compound	case	functional	remark	result
aqueous equilibrium [Ce(NH2OH)(H2O)7]³⁺ ⇌ [Ce(NH2O)(H2O)6]²⁺ + H2O + H⁺	ligand, in any protonation state: hydroxylamine	r2SCAN-D4/SMD//B3LYP-D4 with no outer waters and a literature proton hydration energy	the same calculation in ωB97M-V/SMD missed its lab check; the method's mean absolute error on like measurements is 4.0 log units; Ce's f orbital was held fixed, which can move it by several kJ/mol	pKa at 25 °C 4.4
aqueous deprotonation reaction [Co(H2PO4)(H2O)5]⁺ → [Co(HPO4)(H2O)5] + H⁺	ligand, in any protonation state: phosphate	r2SCAN-D4/SMD//B3LYP-D4 with 12 explicit outer waters	the same calculation in ωB97M-V/SMD missed its lab check; the method's mean absolute error on like measurements is 2.6 log units	pKa at 25 °C 1.7
ionization of neutral Zn(C6H4O2)(H2O)4 in water yielding the Zn(C6H4O2)(OH)(H2O)⁻ anion, H⁺ and 2 H2O	ligand, in any protonation state: catecholate	ωB97M-V/SMD//B3LYP-D4 with 12 explicit outer waters	this method missed its lab check; the method's mean absolute error on like measurements is 1.6 log units	pKa at 25 °C 9.2; standard Gibbs energy of reaction at 25 °C 52.6 kJ/mol
the aqueous equilibrium [Co(C3H4N2)(H2O)5]²⁺ ⇌ [Co(C3H4N2)(OH)(H2O)4]⁺ + H⁺	ligand, in any protonation state: imidazole	PBE0-D3(BJ)/SMD//B3LYP-D4 with no outer waters and a literature proton hydration energy	the same calculation in ωB97M-V/SMD missed its lab check; the method's mean absolute error on like measurements is 4.1 log units	pKa at 25 °C 12.2
acid dissociation [Si(OH)3(H2O)2]⁺(aq) ⇌ [Si(OH)4](aq) + H2O + H⁺(aq)	-	ωB97M-V/SMD//B3LYP-D4 with no outer waters and a literature proton hydration energy	this method missed its lab check; the method's mean absolute error on like measurements is 4.1 log units	pKa at 25 °C -16.8; standard Gibbs energy of reaction at 25 °C -96.0 kJ/mol
acid–base equilibrium [YF(H2O)7]²⁺ ⇌ H⁺ + [YF(OH)(H2O)6]⁺ in aqueous medium	-	DLPNO-CCSD(T)/CBS//B3LYP-D4 plus ωB97M-V/SMD solvation with no outer waters and a literature proton hydration energy	the same calculation in ωB97M-V/SMD missed its lab check; the method's mean absolute error on like measurements is 4.4 log units	pKa at 25 °C 10.9
the aqueous equilibrium [ZnF(H2O)5]⁺ ⇌ [ZnF(OH)(H2O)3] + H2O + H⁺	-	PBE0-D3(BJ)/SMD//B3LYP-D4 with 12 explicit outer waters	the same calculation in ωB97M-V/SMD missed its lab check; the method's mean absolute error on like measurements is 2.2 log units	pKa at 25 °C 7.2
acid dissociation [Co(C5H7O2)(H2O)4]⁺(aq) ⇌ [Co(C5H7O2)(OH)(H2O)2](aq) + H2O + H⁺(aq)	ligand, in any protonation state: acetylacetonate	r2SCAN-D4/SMD//B3LYP-D4 with no outer waters and a literature proton hydration energy	the same calculation in ωB97M-V/SMD missed its lab check; the method's mean absolute error on like measurements is 4.0 log units	pKa at 25 °C 10.3
acid dissociation [Al(C2H6O7P2)(H2O)5]⁺(aq) ⇌ [Al(C2H5O7P2)(H2O)4](aq) + H2O + H⁺(aq)	ligand, in any protonation state: 1-hydroxyethane-1,1-diphosphonate	r2SCAN-D4/SMD//B3LYP-D4 with 12 explicit outer waters	the same calculation in ωB97M-V/SMD missed its lab check; the method's mean absolute error on like measurements is 2.6 log units	pKa at 25 °C -0.8
the aqueous equilibrium [Co(H3SiO4)(H2O)5]⁺ ⇌ [Co(H3SiO4)(OH)(H2O)4] + H⁺	ligand, in any protonation state: silicate	PBE0-D3(BJ)/SMD//B3LYP-D4 with no outer waters and a literature proton hydration energy	the same calculation in ωB97M-V/SMD missed its lab check; the method's mean absolute error on like measurements is 4.1 log units	pKa at 25 °C 11.3
dissociation of [Ta(O2)2(OH)2(H2O)]⁻ into [Ta(O2)2(OH)3]²⁻ and H⁺ in water	ligand, in any protonation state: peroxide	ωB97M-V/C-PCM//B3LYP-D4 with no outer waters and a literature proton hydration energy	the same calculation in ωB97M-V/SMD missed its lab check	pKa at 25 °C 9.7